Relaxed structures from a DFT study of these cases:
- tris(cyclopentadienyl)lanthanum adsorbed on a full inhibitor layer of (dimethylamino)trimethylsilane (bound by SiMe3(NMe2) + H* → SiC3H9* + C2H7N; 2.5 per nm²) on amorphous HfO2 with 6.7 OH per nm²
- the reaction O-H* + LaCp3 → O-La(C5H5)2* + CpH (LaCp3 = tris(cyclopentadienyl)lanthanum) at a full inhibitor layer of (dimethylamino)trimethylsilane (bound by SiMe3(NMe2) + H* → SiC3H9* + C2H7N; 2.5 per nm²) on amorphous HfO2 with 6.7 OH per nm²
- the reaction O-[C3H9Si]* + LaCp3 → O-La(C5H5)2* + [C3H9Si]C5H5 (LaCp3 = tris(cyclopentadienyl)lanthanum) at a full inhibitor layer of (dimethylamino)trimethylsilane (bound by SiMe3(NMe2) + H* → SiC3H9* + C2H7N; 2.5 per nm²) on amorphous HfO2 with 6.7 OH per nm²
- tris(cyclopentadienyl)lanthanum adsorbed on a full inhibitor layer of (dimethylamino)trimethylsilane (bound by SiMe3(NMe2) + H* → SiC3H9* + C2H7N; 2.5 per nm²), less one molecule per cell, on amorphous HfO2 with 6.7 OH per nm²
- the reaction O-H* + LaCp3 → O-La(C5H5)2* + CpH (LaCp3 = tris(cyclopentadienyl)lanthanum) at a full inhibitor layer of (dimethylamino)trimethylsilane (bound by SiMe3(NMe2) + H* → SiC3H9* + C2H7N; 2.5 per nm²), less one molecule per cell, on amorphous HfO2 with 6.7 OH per nm²
- the reaction O-[C3H9Si]* + LaCp3 → O-La(C5H5)2* + [C3H9Si]C5H5 (LaCp3 = tris(cyclopentadienyl)lanthanum) at a full inhibitor layer of (dimethylamino)trimethylsilane (bound by SiMe3(NMe2) + H* → SiC3H9* + C2H7N; 2.5 per nm²), less one molecule per cell, on amorphous HfO2 with 6.7 OH per nm²

They can include metastable forms and reference structures, such as a clean host or a free molecule. Learned potentials proposed many of the starting structures, and made any amorphous part.

A slab (C21H45Hf28LaO63Si2), relaxed in r2SCAN+rVV10 with the first 49 atoms held:
160
Lattice="11.0452 0 0 -0.3012 10.8186 0 0 0 32.5" pbc="T T F"
H 3.936 6.808 6
O 4.147 7.473 6.655
H 0.503 1.544 7.021
H 2.618 3.776 7.005
O 1.034 0.885 7.479
O 1.971 3.436 7.627
H 6.892 8.544 7.691
O 1.544 9.102 7.869
O 9.528 8.735 8.066
Hf 3.057 7.979 8.209
H 4.377 10.627 8.22
O 2.018 6.307 8.3
O 4.565 9.685 8.312
O 6.901 8.257 8.61
Hf -0.088 9.996 8.559
O 10.165 4.413 8.75
Hf 2.333 1.742 8.914
O 4.261 1.958 8.916
Hf 1.026 4.792 8.981
H 6.879 6.044 8.958
O 9.872 0.572 9.287
O 6.962 5.309 9.578
O 7.571 2.533 9.751
Hf 8.725 8.243 9.782
O 1.72 0.124 9.932
Hf 5.617 9.168 10.042
O 1.548 3.061 10.13
Hf 8.717 4.309 10.109
O 3.958 7.954 10.117
Hf 5.618 2.347 10.356
O 9.403 6.454 10.389
O 10.53 9.066 10.431
O 5.564 0.263 10.567
Hf 8.797 1.012 10.78
O 7.66 9.826 10.836
O 0.983 5.385 10.872
O 5.046 4.194 10.951
O 6.887 7.56 10.973
O 9.74 2.813 11.216
Hf 6.206 5.764 11.69
O 1.466 8.172 11.661
Hf 0.733 10.249 11.7
Hf -0.152 6.857 11.828
Hf 0.517 3.438 11.92
O 7.726 4.499 11.956
O 4.279 2.079 12.061
O 6.846 1.814 12.203
Hf 3.387 7.977 12.179
O 5.192 9.052 12.168
O 9.967 0.174 12.258
O 0.996 1.488 12.345
O 4.181 6.117 12.345
O 2.788 10.179 12.545
Hf 5.159 0.297 12.625
O 10.291 5.043 12.596
Hf 7.396 8.701 12.741
Hf 4.044 3.968 12.812
O 9.41 8.102 12.801
O 2.084 3.956 13.155
O 6.75 6.892 13.468
O 6.705 10.466 13.47
Hf 7.491 3.145 13.595
O 5.806 4.298 13.612
O 0.444 9.911 13.734
O 0.381 6.884 13.925
Hf 10.792 1.072 13.989
O -0.058 3.162 14.21
O 3.011 8.108 14.241
O 8.866 1.748 14.256
O 4.452 0.097 14.516
Hf 10.232 5.161 14.58
O 8.287 4.703 14.819
Hf 10.157 8.612 14.776
O 7.944 8.775 14.846
Hf 2.251 10.076 14.755
H 5.797 4.877 14.948
O 3.901 2.831 15.01
Hf 7.905 0.153 15.124
O 1.562 1.236 15.085
O 6.563 1.891 15.071
Hf 1.87 3.335 15.126
O 3.222 5.225 15.092
Hf 7.425 6.7 15.362
Hf 1.913 6.815 15.383
O 9.622 10.545 15.393
O 9.454 6.84 15.62
O 0.764 5.053 15.804
O 5.882 5.321 15.874
O 1.002 8.633 15.861
Hf 4.885 1.383 15.996
O 3.123 10.703 16.683
O 6.207 10.734 16.655
Hf 4.183 4.765 16.853
O 6.621 7.682 16.937
H 6.078 9.803 16.915
H 10.841 1.985 17.127
O 2.471 3.489 17.194
O 2.958 6.534 17.191
H 5.957 7.2 17.447
O 5.066 2.864 17.521
H 10.314 3.651 17.457
H 2.544 10.707 17.451
H 8.761 8.96 17.56
C 10.815 2.779 17.882
H 7.863 4.78 17.941
H 2.979 6.998 18.032
H 5.86 2.915 18.064
C 9.567 8.875 18.278
H 10.666 0.122 18.419
H 8.209 0.841 18.539
Si 1.483 3.208 18.499
O 4.972 5.534 18.545
H 10.194 2.416 18.705
H 9.522 6.703 18.762
C 10.391 9.915 18.752
C 9.947 7.682 18.939
H 1.977 0.826 18.974
H 7.544 3.382 18.976
C 7.641 4.473 18.967
H 1.014 5.571 18.988
H 7.099 7.596 19.348
H 5.778 10.238 19.293
C 2.176 1.776 19.474
C 7.862 0.718 19.554
H 3.255 1.873 19.612
C 1.421 4.734 19.559
H 8.525 4.685 19.578
Si 6.139 5.357 19.666
C 0.217 9.373 19.726
C -0.051 7.989 19.827
H 2.416 5.015 19.916
C 6.443 10.778 19.953
C 6.732 7.056 20.229
H 0.972 9.912 20.282
H 0.783 4.576 20.434
H 1.711 1.715 20.462
H 0.451 7.296 20.487
C 8.458 1.261 20.718
H 5.942 7.63 20.72
H 9.327 1.905 20.752
H 5.16 3.417 20.844
H 7.539 6.866 20.948
La 8.708 9.311 20.94
C 5.498 4.414 21.14
C 6.639 0.04 21.364
H 4.658 4.927 21.614
C 7.688 0.856 21.831
H 6.278 4.276 21.894
H 5.573 10.398 21.973
H 9.898 6.491 22.534
H 0.427 8.644 22.82
H 7.877 1.123 22.86
C 9.591 7.461 22.902
C 10.42 8.59 23.057
C 8.293 7.811 23.347
H 7.435 7.154 23.388
C 9.634 9.642 23.578
C 8.321 9.154 23.767
H 9.984 10.635 23.826
H 7.486 9.71 24.165

A slab (C21H45Hf28LaO63Si2), relaxed in r2SCAN+rVV10 with the first 49 atoms held:
160
Lattice="11.0452 0 0 -0.3012 10.8186 0 0 0 32.5" pbc="T T F"
H 3.936 6.808 6
O 4.147 7.473 6.655
H 0.503 1.544 7.021
H 2.618 3.776 7.005
O 1.034 0.885 7.479
O 1.971 3.436 7.627
H 6.892 8.544 7.691
O 1.544 9.102 7.869
O 9.528 8.735 8.066
Hf 3.057 7.979 8.209
H 4.377 10.627 8.22
O 2.018 6.307 8.3
O 4.565 9.685 8.312
O 6.901 8.257 8.61
Hf -0.088 9.996 8.559
O 10.165 4.413 8.75
Hf 2.333 1.742 8.914
O 4.261 1.958 8.916
Hf 1.026 4.792 8.981
H 6.879 6.044 8.958
O 9.872 0.572 9.287
O 6.962 5.309 9.578
O 7.571 2.533 9.751
Hf 8.725 8.243 9.782
O 1.72 0.124 9.932
Hf 5.617 9.168 10.042
O 1.548 3.061 10.13
Hf 8.717 4.309 10.109
O 3.958 7.954 10.117
Hf 5.618 2.347 10.356
O 9.403 6.454 10.389
O 10.53 9.066 10.431
O 5.564 0.263 10.567
Hf 8.797 1.012 10.78
O 7.66 9.826 10.836
O 0.983 5.385 10.872
O 5.046 4.194 10.951
O 6.887 7.56 10.973
O 9.74 2.813 11.216
Hf 6.206 5.764 11.69
O 1.466 8.172 11.661
Hf 0.733 10.249 11.7
Hf -0.152 6.857 11.828
Hf 0.517 3.438 11.92
O 7.726 4.499 11.956
O 4.279 2.079 12.061
O 6.846 1.814 12.203
Hf 3.387 7.977 12.179
O 5.192 9.052 12.168
O 9.957 0.169 12.256
O 0.986 1.482 12.344
O 4.175 6.11 12.338
O 2.796 10.169 12.533
Hf 5.16 0.301 12.636
O 10.294 5.039 12.591
Hf 7.374 8.708 12.75
Hf 4.032 3.996 12.777
O 9.394 8.093 12.777
O 2.088 3.883 13.167
O 6.732 6.884 13.468
O 6.685 10.462 13.522
Hf 7.475 3.114 13.625
O 5.775 4.242 13.624
O 0.453 9.903 13.718
O 0.372 6.883 13.913
Hf 10.778 1.066 13.985
O -0.082 3.161 14.224
O 3.01 8.112 14.238
O 8.852 1.72 14.295
O 4.386 0.184 14.506
Hf 10.213 5.157 14.572
Hf 10.147 8.582 14.725
Hf 2.239 10.079 14.746
O 8.271 4.699 14.803
O 7.943 8.753 14.837
H 5.789 4.839 14.959
O 3.207 5.202 15.046
O 1.54 1.235 15.097
O 6.558 1.868 15.116
Hf 7.91 0.117 15.195
Hf 1.853 3.338 15.16
O 3.889 2.864 15.272
O 9.641 10.5 15.341
Hf 7.397 6.686 15.367
Hf 1.929 6.796 15.376
O 9.44 6.837 15.638
O 0.754 5.067 15.777
O 5.875 5.281 15.881
O 0.978 8.615 15.853
Hf 4.912 1.314 16.081
O 6.121 10.643 16.634
O 3.098 10.644 16.694
Hf 4.17 4.655 16.827
O 6.505 7.708 16.857
H 6.052 9.715 16.934
O 2.981 6.493 17.163
O 2.328 3.576 17.266
H 5.869 7.213 17.388
H 9.976 0.898 17.455
H 10.213 3.22 17.504
H 2.537 10.621 17.474
O 4.971 2.75 17.63
H 9.156 9.085 17.58
H 10.539 4.875 18.038
H 2.98 6.932 18.019
H 0.977 8.813 18.012
C 9.298 0.421 18.149
C 8.731 9.852 18.211
C 10.66 3.823 18.302
H 5.518 2.82 18.416
H 1.073 0.988 18.532
H 7.973 4.862 18.532
O 4.949 5.36 18.535
Si 1.41 3.454 18.626
H 7.828 6.611 18.698
H 10.137 7.263 19.08
C 0.879 8.585 19.068
C 8.55 1.053 19.177
C 1.572 1.674 19.229
H 10.087 3.638 19.215
C 7.704 5.664 19.228
H 2.622 1.381 19.313
C 7.834 9.627 19.275
H 8.531 2.113 19.386
C -0.12 7.761 19.627
H 7.419 8.67 19.558
H 1.839 5.643 19.704
Si 5.946 5.423 19.816
C 7.827 0.057 19.861
C 2.003 4.595 19.971
H 2.596 9.648 20.027
H 8.423 5.636 20.054
C 1.719 9.021 20.125
H 1.141 1.618 20.238
H 6.395 2.981 20.249
H 3.062 4.463 20.193
H 5.375 7.765 20.377
La 10.26 10.346 20.544
H 7.153 0.216 20.691
C 5.914 3.807 20.786
H 1.436 4.412 20.889
C 5.397 6.821 20.93
C 0.088 7.702 21.026
H 4.904 3.489 21.055
H 4.384 6.643 21.302
C 1.236 8.471 21.329
H 6.474 3.929 21.719
H 10.546 7.134 21.736
H 6.055 6.952 21.794
H 0.084 2.626 22.092
H 8.573 1.847 22.197
H 1.666 8.614 22.309
C 10.774 1.664 22.437
C 9.426 1.264 22.512
C 0.53 0.616 22.957
H 1.608 0.627 23.054
C 9.086 10.783 23.064
H 8.195 10.205 23.268
C 10.415 10.392 23.353
H 10.715 9.456 23.803

A slab (C6H30Hf28O63Si2), relaxed in r2SCAN+rVV10 with the first 49 atoms held:
129
Lattice="11.0452 0 0 -0.3012 10.8186 0 0 0 30" pbc="T T F"
H 3.936 6.808 6
O 4.147 7.473 6.655
H 0.503 1.544 7.021
H 2.618 3.776 7.005
O 1.034 0.885 7.479
O 1.971 3.436 7.627
H 6.892 8.544 7.691
O 1.544 9.102 7.87
O 9.528 8.735 8.066
Hf 3.057 7.979 8.209
H 4.377 10.627 8.22
O 2.018 6.307 8.3
O 4.565 9.685 8.312
O 6.901 8.257 8.61
Hf -0.088 9.996 8.559
O 10.165 4.413 8.75
Hf 2.333 1.742 8.914
O 4.261 1.958 8.916
Hf 1.026 4.792 8.981
H 6.879 6.044 8.958
O 9.872 0.572 9.287
O 6.962 5.309 9.578
O 7.571 2.533 9.751
Hf 8.725 8.243 9.782
O 1.72 0.124 9.932
Hf 5.617 9.168 10.042
O 1.548 3.061 10.13
Hf 8.717 4.309 10.109
O 3.958 7.954 10.117
Hf 5.618 2.347 10.356
O 9.403 6.454 10.389
O 10.53 9.066 10.431
O 5.564 0.263 10.567
Hf 8.797 1.012 10.78
O 7.66 9.826 10.836
O 0.983 5.385 10.872
O 5.046 4.194 10.951
O 6.887 7.56 10.973
O 9.74 2.813 11.216
Hf 6.206 5.764 11.69
O 1.466 8.172 11.661
Hf 0.733 10.249 11.7
Hf -0.152 6.857 11.828
Hf 0.517 3.438 11.92
O 7.726 4.499 11.956
O 4.279 2.079 12.061
O 6.846 1.814 12.203
Hf 3.387 7.977 12.179
O 5.192 9.052 12.168
O 9.968 0.175 12.261
O 0.996 1.492 12.35
O 4.182 6.123 12.35
Hf 5.163 0.298 12.628
O 10.291 5.045 12.601
O 2.786 10.186 12.55
Hf 7.387 8.703 12.741
Hf 4.043 3.956 12.82
O 9.409 8.104 12.79
O 2.076 3.987 13.152
O 6.754 6.896 13.473
O 6.704 10.47 13.48
Hf 7.494 3.15 13.591
O 5.811 4.31 13.607
O 0.447 9.914 13.733
O 0.379 6.887 13.926
Hf 10.788 1.072 13.994
O -0.058 3.165 14.213
O 3 8.111 14.242
O 8.863 1.744 14.271
O 4.468 0.066 14.526
Hf 10.231 5.163 14.587
Hf 10.147 8.612 14.75
O 8.291 4.706 14.823
O 7.949 8.78 14.833
Hf 2.25 10.082 14.755
O 3.883 2.809 14.897
H 5.796 4.889 14.939
O 6.548 1.901 15.044
Hf 7.901 0.152 15.14
O 1.56 1.238 15.082
Hf 1.873 3.342 15.116
O 3.219 5.233 15.112
Hf 7.426 6.714 15.375
Hf 1.905 6.823 15.38
O 9.622 10.537 15.4
O 9.463 6.854 15.63
O 0.763 5.05 15.816
O 5.88 5.335 15.866
O 0.99 8.639 15.871
Hf 4.863 1.417 15.96
O 3.101 10.767 16.689
O 6.209 10.81 16.691
Hf 4.192 4.828 16.874
O 6.618 7.721 16.916
H 6.075 9.896 17
O 2.531 3.463 17.178
O 2.946 6.575 17.2
H 0.033 1.595 17.302
H 10.383 3.234 17.343
H 2.789 0.057 17.421
O 5.12 2.928 17.463
H 6.005 7.246 17.492
H 6.014 3.034 17.804
C 10.957 2.497 17.912
H 7.737 4.206 18.012
H 3.035 7.082 18.01
H 8.226 5.874 18.287
Si 1.553 3.173 18.496
O 5 5.606 18.534
H 10.352 2.219 18.781
C 7.817 4.985 18.778
H 0.818 5.507 18.816
H 2.206 0.88 19.252
C 1.312 4.76 19.441
H 8.565 4.65 19.503
C 2.389 1.905 19.587
H 3.469 2.065 19.616
Si 6.195 5.401 19.636
H 2.267 5.172 19.778
H 6.702 7.802 19.912
H 5.682 3.049 20.29
H 0.695 4.588 20.326
H 2.015 1.97 20.611
C 6.422 6.989 20.586
C 5.734 4.012 20.802
H 5.5 7.277 21.098
H 4.756 4.195 21.254
H 7.206 6.899 21.341
H 6.461 3.917 21.613

A slab (C21H45Hf28LaO63Si2), relaxed in r2SCAN+rVV10 with the first 49 atoms held:
160
Lattice="11.0452 0 0 -0.3012 10.8186 0 0 0 32.5" pbc="T T F"
H 3.936 6.808 6
O 4.147 7.473 6.655
H 0.503 1.544 7.021
H 2.618 3.776 7.005
O 1.034 0.885 7.479
O 1.971 3.436 7.627
H 6.892 8.544 7.691
O 1.544 9.102 7.869
O 9.528 8.735 8.066
Hf 3.057 7.979 8.209
H 4.377 10.627 8.22
O 2.018 6.307 8.3
O 4.565 9.685 8.312
O 6.901 8.257 8.61
Hf -0.088 9.996 8.559
O 10.165 4.413 8.75
Hf 2.333 1.742 8.914
O 4.261 1.958 8.916
Hf 1.026 4.792 8.981
H 6.879 6.044 8.958
O 9.872 0.572 9.287
O 6.962 5.309 9.578
O 7.571 2.533 9.751
Hf 8.725 8.243 9.782
O 1.72 0.124 9.932
Hf 5.617 9.168 10.042
O 1.548 3.061 10.13
Hf 8.717 4.309 10.109
O 3.958 7.954 10.117
Hf 5.618 2.347 10.356
O 9.403 6.454 10.389
O 10.53 9.066 10.431
O 5.564 0.263 10.567
Hf 8.797 1.012 10.78
O 7.66 9.826 10.836
O 0.983 5.385 10.872
O 5.046 4.194 10.951
O 6.887 7.56 10.973
O 9.74 2.813 11.216
Hf 6.206 5.764 11.69
O 1.466 8.172 11.661
Hf 0.733 10.249 11.7
Hf -0.152 6.857 11.828
Hf 0.517 3.438 11.92
O 7.726 4.499 11.956
O 4.279 2.079 12.061
O 6.846 1.814 12.203
Hf 3.387 7.977 12.179
O 5.192 9.052 12.168
O 9.946 0.188 12.274
O 0.985 1.488 12.344
O 4.174 6.124 12.349
O 10.274 5.043 12.584
O 2.772 10.197 12.583
Hf 5.205 0.317 12.663
Hf 4.05 3.945 12.819
O 9.394 8.104 12.807
Hf 7.369 8.676 12.765
O 2.077 4.024 13.147
O 6.743 6.872 13.479
O 6.726 10.45 13.488
Hf 7.468 3.158 13.577
O 5.801 4.334 13.629
O 0.419 9.903 13.727
O 0.387 6.869 13.907
Hf 10.758 1.065 13.988
O -0.058 3.158 14.17
O 2.987 8.089 14.242
O 8.842 1.772 14.363
Hf 10.238 5.151 14.566
O 4.216 10.763 14.57
Hf 10.127 8.611 14.748
Hf 2.243 10.081 14.741
O 6.412 1.857 14.8
O 3.837 2.741 14.816
O 8.286 4.699 14.862
O 7.898 8.729 14.906
O 1.539 1.213 15.048
H 5.668 4.953 15.048
Hf 1.874 3.326 15.085
Hf 7.864 0.175 15.185
O 3.189 5.195 15.201
Hf 7.474 6.637 15.4
Hf 1.894 6.817 15.368
O 9.591 10.523 15.411
O 9.504 6.83 15.605
O 0.747 5.03 15.807
Hf 4.867 1.421 15.919
O 0.962 8.628 15.868
O 5.786 5.399 15.955
O 3.34 0.024 16.673
H 10.346 2.926 16.742
O 6.753 0.423 16.875
H 0.119 1.364 16.945
Hf 4.098 4.866 17.01
O 2.495 3.426 17.18
O 2.934 6.683 17.205
H 2.654 0.26 17.305
O 7.131 7.244 17.268
O 5.137 2.98 17.36
C 10.884 2.29 17.45
H 6.06 3.134 17.594
H 6.468 6.856 17.845
H 5.176 8.782 17.855
H 2.962 7.222 18.001
H 10.582 7.92 18.047
H 9.901 10.437 18.016
H 8.838 7.909 18.111
H 10.169 2.032 18.235
Si 1.302 3.098 18.298
H 0.116 5.228 18.386
H 8.327 3.685 18.592
C 9.732 8.262 18.657
C 9.777 9.741 18.839
O 4.527 5.345 18.902
C 5.249 9.109 18.882
H 3.633 10.622 19.028
La 7.293 0.401 19.132
C 0.733 4.676 19.1
H 1.747 0.806 19.151
H 1.572 5.316 19.372
C 1.963 1.821 19.499
C 8.056 3.136 19.486
C 4.461 10.111 19.49
H 3.042 1.92 19.629
H 5.857 3.453 19.637
H 7.002 7.977 19.656
C 6.215 8.695 19.823
C 6.758 3.012 20.033
H 0.143 4.49 20.001
C 9.761 7.736 20.047
H 10.018 2.394 20.243
C 9.839 10.012 20.172
C 8.946 2.455 20.349
H 9.723 6.684 20.293
H 1.51 1.911 20.49
Si 4.38 5.618 20.523
H 2.224 6.895 20.532
H 3.604 8.002 20.462
H 10.261 0.17 20.621
H 6.863 5.936 20.588
C 4.922 10.295 20.813
C 3.247 7.062 20.881
C 9.805 8.765 20.92
C 6.011 9.425 21.018
H 2.541 4.025 21.132
C 6.854 2.275 21.233
H 4.106 3.206 21.192
C 6.061 5.866 21.324
C 8.203 1.925 21.425
C 3.594 4.15 21.387
H 4.792 0.147 21.542
H 6.04 2.047 21.903
H 6.078 6.774 21.928
H 6.589 9.327 21.927
H 6.299 5.017 21.969
H 3.187 7.197 21.966
H 9.824 8.694 21.999
H 8.602 1.364 22.26
H 3.647 4.331 22.466

A slab (C16H39Hf28LaO63Si2), relaxed in r2SCAN+rVV10 with the first 49 atoms held:
149
Lattice="11.0452 0 0 -0.3012 10.8186 0 0 0 32.5" pbc="T T F"
H 3.936 6.808 6
O 4.147 7.473 6.655
H 0.503 1.544 7.021
H 2.618 3.776 7.005
O 1.034 0.885 7.479
O 1.971 3.436 7.627
H 6.892 8.544 7.691
O 1.544 9.102 7.869
O 9.528 8.735 8.066
Hf 3.057 7.979 8.209
H 4.377 10.627 8.22
O 2.018 6.307 8.3
O 4.565 9.685 8.312
O 6.901 8.257 8.61
Hf -0.088 9.996 8.559
O 10.165 4.413 8.75
Hf 2.333 1.742 8.914
O 4.261 1.958 8.916
Hf 1.026 4.792 8.981
H 6.879 6.044 8.958
O 9.872 0.572 9.287
O 6.962 5.309 9.578
O 7.571 2.533 9.751
Hf 8.725 8.243 9.782
O 1.72 0.124 9.932
Hf 5.617 9.168 10.042
O 1.548 3.061 10.13
Hf 8.717 4.309 10.109
O 3.958 7.954 10.117
Hf 5.618 2.347 10.356
O 9.403 6.454 10.389
O 10.53 9.066 10.431
O 5.564 0.263 10.567
Hf 8.797 1.012 10.78
O 7.66 9.826 10.836
O 0.983 5.385 10.872
O 5.046 4.194 10.951
O 6.887 7.56 10.973
O 9.74 2.813 11.216
Hf 6.206 5.764 11.69
O 1.466 8.172 11.661
Hf 0.733 10.249 11.7
Hf -0.152 6.857 11.828
Hf 0.517 3.438 11.92
O 7.726 4.499 11.956
O 4.279 2.079 12.061
O 6.846 1.814 12.203
Hf 3.387 7.977 12.179
O 5.192 9.052 12.168
O 9.941 0.177 12.267
O 0.974 1.477 12.337
O 4.171 6.115 12.331
O 2.782 10.183 12.546
Hf 5.175 0.309 12.645
O 10.289 5.041 12.585
Hf 4.033 3.995 12.783
O 9.39 8.094 12.82
Hf 7.375 8.687 12.761
O 2.09 3.884 13.157
O 6.745 6.867 13.473
O 6.71 10.449 13.495
Hf 7.479 3.127 13.594
O 5.788 4.287 13.598
O 0.434 9.895 13.725
O 0.395 6.871 13.909
Hf 10.768 1.066 13.986
O -0.068 3.164 14.209
O 3.016 8.103 14.237
O 8.859 1.765 14.332
O 4.45 0.05 14.53
Hf 10.25 5.151 14.567
Hf 2.235 10.075 14.744
O 8.286 4.722 14.801
Hf 10.151 8.589 14.761
O 6.484 1.871 14.938
H 5.763 4.89 14.903
O 7.886 8.713 14.92
O 3.223 5.181 15.03
O 1.536 1.228 15.066
Hf 7.876 0.158 15.171
O 3.901 2.841 15.244
Hf 1.871 3.315 15.153
Hf 7.457 6.628 15.365
Hf 1.953 6.787 15.378
O 9.601 10.504 15.353
O 9.481 6.82 15.634
O 0.782 5.068 15.782
O 5.863 5.308 15.842
O 0.991 8.6 15.86
Hf 4.959 1.263 16.063
O 3.024 10.754 16.664
O 6.594 0.029 16.75
Hf 4.19 4.606 16.801
H 10.417 2.733 17.038
O 3.083 6.476 17.146
O 6.81 7.327 17.228
O 2.335 3.562 17.252
H 2.696 0.087 17.376
O 4.998 2.732 17.555
H 6.219 6.669 17.642
H 9.677 0.696 17.678
H 10.116 4.362 17.661
H 10.186 8.961 17.651
C 10.529 3.383 17.913
H 3.116 6.905 18.005
H 5.6 2.787 18.302
H 3.355 9.104 18.289
Si 1.257 3.531 18.515
C 9.651 9.452 18.452
C 9.234 10.802 18.476
O 5.073 5.247 18.55
La 6.764 9.388 18.56
H 9.921 2.944 18.709
H 1.453 1.106 19.008
H 7.444 3.112 18.995
H 1.006 5.95 18.966
H 4.425 0.713 19.116
C 3.978 9.307 19.147
H 7.958 6.143 19.341
C 1.4 5.095 19.522
C 1.646 2.034 19.556
C 4.4 10.59 19.569
C 8.977 0.246 19.748
C 9.354 8.884 19.709
H 2.435 5.313 19.796
H 2.686 2.022 19.89
C 6.8 3.232 19.873
Si 5.895 4.889 19.917
H 6.169 2.343 19.977
H 4.397 7.289 19.961
H 9.573 7.87 20.012
C 4.534 8.358 20.025
H 8.574 1.19 20.085
C 7.284 6.109 20.201
H 1.009 2 20.444
H 0.827 5.006 20.449
H 6.932 7.121 20.408
C 8.751 9.877 20.51
H 7.464 3.221 20.743
C 5.219 10.427 20.708
C 5.306 9.047 20.989
H 7.877 5.805 21.069
H 5.99 0.396 21.279
H 3.998 4.043 21.27
C 4.757 4.82 21.397
H 8.417 9.756 21.531
H 4.238 5.761 21.588
H 5.843 8.604 21.816
H 5.328 4.572 22.296

A slab (C6H30Hf28O63Si2), relaxed in r2SCAN+rVV10 with the first 49 atoms held:
129
Lattice="11.0452 0 0 -0.3012 10.8186 0 0 0 30" pbc="T T F"
H 3.936 6.808 6
O 4.147 7.473 6.655
H 0.503 1.544 7.021
H 2.618 3.776 7.005
O 1.034 0.885 7.479
O 1.971 3.436 7.627
H 6.892 8.544 7.691
O 1.544 9.102 7.87
O 9.528 8.735 8.066
Hf 3.057 7.979 8.209
H 4.377 10.627 8.22
O 2.018 6.307 8.3
O 4.565 9.685 8.312
O 6.901 8.257 8.61
Hf -0.088 9.996 8.559
O 10.165 4.413 8.75
Hf 2.333 1.742 8.914
O 4.261 1.958 8.916
Hf 1.026 4.792 8.981
H 6.879 6.044 8.958
O 9.872 0.572 9.287
O 6.962 5.309 9.578
O 7.571 2.533 9.751
Hf 8.725 8.243 9.782
O 1.72 0.124 9.932
Hf 5.617 9.168 10.042
O 1.548 3.061 10.13
Hf 8.717 4.309 10.109
O 3.958 7.954 10.117
Hf 5.618 2.347 10.356
O 9.403 6.454 10.389
O 10.53 9.066 10.431
O 5.564 0.263 10.567
Hf 8.797 1.012 10.78
O 7.66 9.826 10.836
O 0.983 5.385 10.872
O 5.046 4.194 10.951
O 6.887 7.56 10.973
O 9.74 2.813 11.216
Hf 6.206 5.764 11.69
O 1.466 8.172 11.661
Hf 0.733 10.249 11.7
Hf -0.152 6.857 11.828
Hf 0.517 3.438 11.92
O 7.726 4.499 11.956
O 4.279 2.079 12.061
O 6.846 1.814 12.203
Hf 3.387 7.977 12.179
O 5.192 9.052 12.168
O 9.968 0.179 12.263
O 0.997 1.492 12.352
O 4.18 6.122 12.352
Hf 5.159 0.299 12.63
O 10.286 5.041 12.596
O 2.785 10.19 12.552
Hf 7.381 8.691 12.748
Hf 4.044 3.957 12.825
O 9.405 8.104 12.796
O 2.073 4 13.149
O 6.752 6.889 13.474
O 6.711 10.467 13.472
Hf 7.482 3.153 13.589
O 5.807 4.316 13.623
O 0.444 9.914 13.73
O 0.385 6.881 13.914
Hf 10.789 1.072 13.995
O -0.054 3.163 14.215
O 3.002 8.11 14.237
O 8.862 1.751 14.277
O 4.479 0.038 14.533
Hf 10.24 5.159 14.58
Hf 10.15 8.614 14.745
O 8.294 4.707 14.838
Hf 2.248 10.084 14.756
O 3.872 2.787 14.86
O 7.927 8.766 14.857
O 6.538 1.886 15.017
H 5.74 4.943 14.988
Hf 7.892 0.16 15.13
O 1.562 1.23 15.08
Hf 1.876 3.35 15.115
O 3.205 5.213 15.135
Hf 7.458 6.673 15.385
Hf 1.915 6.817 15.368
O 9.611 10.531 15.395
O 9.485 6.85 15.621
O 0.756 5.052 15.818
Hf 4.852 1.432 15.945
O 5.841 5.399 15.899
O 0.985 8.639 15.863
O 6.503 0.017 16.706
O 3.102 10.767 16.695
Hf 4.172 4.849 16.943
H 5.962 9.958 17.033
O 6.901 7.486 17.141
H 10.484 2.8 17.246
O 2.511 3.491 17.172
O 2.99 6.654 17.169
H 2.78 0.057 17.419
O 5.107 2.925 17.423
H 0.321 1.286 17.475
H 7.511 8.11 17.542
C 0.055 2.233 17.952
H 5.847 3.016 18.028
H 3.042 7.202 17.956
Si 1.546 3.219 18.505
H 0.428 5.417 18.502
H 10.467 2.009 18.816
O 4.69 5.321 18.781
H 4.949 8.349 18.811
C 0.998 4.841 19.234
H 2.871 1.289 19.383
H 7.482 6.436 19.359
H 1.858 5.439 19.544
C 2.558 2.27 19.75
C 4.589 8.002 19.784
H 3.499 8.106 19.817
H 3.463 2.834 19.989
H 0.369 4.68 20.114
Si 5.134 6.229 20.065
C 6.984 6.137 20.283
H 7.295 5.116 20.522
H 4.986 8.673 20.549
H 2.002 2.115 20.678
H 7.331 6.783 21.093
H 3.214 5.593 21.528
C 4.303 5.563 21.603
H 4.594 4.526 21.786
H 4.589 6.144 22.485
